Computed values

Formula	Space group	System	Method	Result
orthorhombic Ir4AgCu	Amm2	-	HISS+SOC	N(E) within ~0.2 eV of E_F 0.563 states/eV per atom
cubic YSe	F-43m	-	DFT (LDA)	ΔH_f -1.40 eV/atom
trigonal Bi2SbTe3	P-3m1	-	rev-vdW-DF2	ΔH_f -0.18 eV/atom
monoclinic BiAs3Se6	P2_1/m	under biaxial strain of +0.75% in the (001) plane	B3LYP	calculated bandgap energy 1.50 eV